When HfO2:(La,Mo) in the polar Pca2₁ phase, on 6.25% and 3.12% of cation sites respectively (fully relaxed (zero stress), one Hf29La2MoO64 SQS realization, single ferroelectric domain, Voigt axes 1 ∥ long lattice vector and 3 ∥ P counted from fluorite) is calculated with r2SCAN+rVV10, the clamped-ion piezoelectric constant e33 is 0.62 C/m2, the e33 − e33^(0), with e33^(0) the clamped-ion term is -2.30 C/m2 and the clamped-ion elastic constant C33 is 440 GPa.
We ran r2SCAN+rVV10 on Zn/Zr co-substituted wurtzite AlN with cation-site fractions of 8.33% Zn and 8.33% Zr (single-domain (0001) epitaxial film, +2% biaxial strain, alloy modeled by one Al40Zn4Zr4N48 SQS) and found that its clamped-ion piezoelectric constant e33 is -0.42 C/m2, its e33 − e33^(0), with e33^(0) the clamped-ion term is 2.65 C/m2 and its clamped-ion elastic constant C33 is 404 GPa.
We ran r2SCAN+rVV10 on polar orthorhombic HfO2 (space group Pca2_1) with 12.5% of the cations replaced by Y and 6.25% of the anions replaced by F (fully relaxed (zero stress), one Hf28Y4O60F4 SQS realization, single ferroelectric domain, Voigt axes 1 ∥ long lattice vector and 3 ∥ P counted from fluorite) and found that its clamped-ion piezoelectric constant e33 is 0.54 C/m2, its e33 − e33^(0), with e33^(0) the clamped-ion term is -1.70 C/m2 and its clamped-ion elastic constant C33 is 428 GPa.
We ran r2SCAN+rVV10 on wurtzite AlN with Sr on 4.17% of the cation sites and Sn on 4.17% of the cation sites (stress-free, one quasi-random Al44Sr2Sn2N48 cell, single domain) and found that its clamped-ion piezoelectric constant e33 is -0.44 C/m2, its e33 − e33^(0), with e33^(0) the clamped-ion term is 1.99 C/m2 and its clamped-ion elastic constant C33 is 443 GPa.
When La,Gd-codoped polar orthorhombic (Pca2_1) HfO2 with La on 6.25% and Gd on 6.25% of the cation sites and compensating vacancies on 3.12% of the O sites (fully relaxed (zero stress), one Hf28La2Gd2O62 SQS realization, single ferroelectric domain, Voigt axes 1 ∥ long lattice vector and 3 ∥ P counted from fluorite) is calculated with r2SCAN+rVV10, the clamped-ion piezoelectric constant e33 is 0.48 C/m2, the e33 − e33^(0), with e33^(0) the clamped-ion term is -1.33 C/m2 and the clamped-ion elastic constant C33 is 433 GPa.
We ran r2SCAN+rVV10 on wurtzite AlN with Sr on 8.33% of the cation sites and Ti on 8.33% of the cation sites (stress-free, one quasi-random Al40Sr4Ti4N48 cell, single domain) and found that its clamped-ion piezoelectric constant e33 is -0.52 C/m2, its e33 − e33^(0), with e33^(0) the clamped-ion term is 2.00 C/m2 and its clamped-ion elastic constant C33 is 419 GPa.
We ran r2SCAN+rVV10 on the polar Pca2₁ phase of ZrO2 with 6.25 cat.% Er and compensating vacancies on 1.56% of O sites (coherently strained (111) film, +2% biaxial, disorder represented by one Zr30Er2O63 quasirandom cell, single ferroelectric domain, 1-axis long, 3-axis parallel to the fluorite-referenced polarization) and found that its clamped-ion piezoelectric constant e33 is 0.58 C/m2, its e33 − e33^(0), with e33^(0) the clamped-ion term is -1.97 C/m2 and its clamped-ion elastic constant C33 is 405 GPa.
We ran r2SCAN+rVV10 on ZrO2:(Sr,Mo) in the polar Pca2₁ phase, on 3.12% and 3.12% of cation sites respectively (fully relaxed (zero stress), one Zr30SrMoO64 SQS realization, single ferroelectric domain, Voigt axes 1 ∥ long lattice vector and 3 ∥ P counted from fluorite) and found that its clamped-ion piezoelectric constant e33 is 0.65 C/m2, its e33 − e33^(0), with e33^(0) the clamped-ion term is -2.64 C/m2 and its clamped-ion elastic constant C33 is 418 GPa.
When polar orthorhombic (Pca21) ZrO2 with Ba on 3.12% of the cation sites and Ta on 6.25% of the cation sites (stress-free, one quasi-random Zr29Ta2BaO64 cell, single domain, axis 1 the long one and 3 along the polarization as counted from fluorite) is calculated with r2SCAN+rVV10, the clamped-ion piezoelectric constant e33 is 0.65 C/m2, the e33 − e33^(0), with e33^(0) the clamped-ion term is -2.42 C/m2 and the clamped-ion elastic constant C33 is 416 GPa.
We ran r2SCAN+rVV10 on the polar Pca2₁ phase of HfO2 with 12.5 cat.% La and compensating vacancies on 3.12% of O sites (coherently strained (111) film, 0% biaxial, disorder represented by one Hf28La4O62 quasirandom cell, single ferroelectric domain, 1-axis long, 3-axis parallel to the fluorite-referenced polarization) and found that its clamped-ion piezoelectric constant e33 is 0.43 C/m2, its e33 − e33^(0), with e33^(0) the clamped-ion term is -0.74 C/m2 and its clamped-ion elastic constant C33 is 428 GPa.
When Mg/Ge co-substituted wurtzite AlN with cation-site fractions of 16.7% Mg and 16.7% Ge (zero stress, one Al32Mg8Ge8N48 special quasirandom structure (SQS), single-domain) is calculated with r2SCAN+rVV10, the clamped-ion piezoelectric constant e33 is -0.46 C/m2, the e33 − e33^(0), with e33^(0) the clamped-ion term is 1.80 C/m2 and the clamped-ion elastic constant C33 is 448 GPa.
When wurtzite-type GaN with scandium substituted on 16.7% of the cation sites (single-domain (0001) epitaxial film, -1% biaxial strain, alloy modeled by one Ga40Sc8N48 SQS) is calculated with r2SCAN+rVV10, the clamped-ion piezoelectric constant e33 is -0.94 C/m2, the e33 − e33^(0), with e33^(0) the clamped-ion term is 1.92 C/m2 and the clamped-ion elastic constant C33 is 423 GPa.
When wurtzite Al0.67Sc0.33N co-doped with Ti on 4.17% of cation sites and C on 4.17% of anion sites (zero stress, one Al30Sc16Ti2C2N46 special quasirandom structure (SQS), single-domain) is calculated with r2SCAN+rVV10, the clamped-ion piezoelectric constant e33 is -0.51 C/m2, the e33 − e33^(0), with e33^(0) the clamped-ion term is 3.20 C/m2 and the clamped-ion elastic constant C33 is 355 GPa.
When wurtzite-type GaN with gadolinium substituted on 4.17% of the cation sites (zero stress, one Ga46Gd2N48 special quasirandom structure (SQS), single-domain) is calculated with r2SCAN+rVV10, the clamped-ion piezoelectric constant e33 is -0.88 C/m2, the e33 − e33^(0), with e33^(0) the clamped-ion term is 1.76 C/m2 and the clamped-ion elastic constant C33 is 443 GPa.
We ran r2SCAN+rVV10 on the polar Pca2₁ phase of ZrO2 with 6.25 cat.% Ga and compensating vacancies on 1.56% of O sites (coherently strained (111) film, +3% biaxial, disorder represented by one Zr30Ga2O63 quasirandom cell, single ferroelectric domain, 1-axis long, 3-axis parallel to the fluorite-referenced polarization) (remark: the polar phase is strongly distorted) and found that its clamped-ion piezoelectric constant e33 is 0.45 C/m2, its e33 − e33^(0), with e33^(0) the clamped-ion term is -1.68 C/m2 and its clamped-ion elastic constant C33 is 417 GPa.
When polar orthorhombic HfO2 (space group Pca2_1) with 6.25% of the cations replaced by Gd and 3.12% of the anions replaced by F (fully relaxed (zero stress), one Hf30Gd2O62F2 SQS realization, single ferroelectric domain, Voigt axes 1 ∥ long lattice vector and 3 ∥ P counted from fluorite) is calculated with r2SCAN+rVV10, the clamped-ion piezoelectric constant e33 is 0.59 C/m2, the e33 − e33^(0), with e33^(0) the clamped-ion term is -1.95 C/m2 and the clamped-ion elastic constant C33 is 445 GPa.